r²SCAN, from the Fermi surface predicts that LaPtSi₂ (Cmcm, #63) has a mean free-carrier plasma frequency ωpl of 4.40 eV.
r²SCAN+DMFT at 600 K with a fixed double counting gives Nd₂Co₂In (Cmmm, #65) a relative change in resistivity for a tenfold reduction in the assumed scattering rate of 76 %.
r²SCAN+rVV10 predicts that As₂O₅ (P2₁2₁2₁, #19) has a magnetic moment per atom of 0.00 μB per atom.
r²SCANh gives Li3Nb7O19 (P63/m) a computed direct gap Eg^dir of 3.64 eV, a computed band-gap energy (incl. SOC) of 3.40 eV, a density ρ of 4.85 g/cm³ and an energy above the lowest-energy combination of other phases of 85 meV/atom.
Meep, on r²SCAN predicts that antiperovskite Mn₃PdN (Pm3̄m, #221) has a wire-grid extinction ratio (ER) at λ = 193 nm of 19.9 dB and a wire grid polarizer transmission (193 nm) of 27 %.
r2SCAN meta-GGA predicts that UNbC₂ (R3̄m, #166) has a density ρ of 11.30 g/cm³, an energy above the lowest-energy combination of other phases of -72 meV/atom, a cohesive energy per atom of 7.33 eV atom⁻¹ and a total DOS at the Fermi energy of 0.73 per eV per atom.
r²SCAN, with HSE06's ε∞ predicts that Gd₃AlO₆ (Cmc2₁, #36) has a maximum electromechanical coupling coefficient k_t² of 0.2 %, a piezoelectric voltage coefficient g33 along the direction of its maximum of 18.0 mV m/N, a maximum energy harvesting figure of merit e31,f²/ε of 1.5 GPa and a maximum thickness-shear electromechanical coupling coefficient k² of 1.3 %.
the Bethe-Salpeter equation for an X-ray absorption spectrum (on r²SCAN's bands) gives Li2ZrS3 (C2/m) (remark: at one of S's 2 sites) a BSE absorption cross-section at the first S K-edge peak of 0.13 Mb.